First-principles data

[vdW-DF-C09] PtCuTe4 (P2/m), neutral Te vacancy (VTe) (next to 1 Cu and 2 Pt), 48-atom supercell: D(E) averaged from about 0.4 eV below to about 0.4 eV above EF = 0.486 states/eV per atom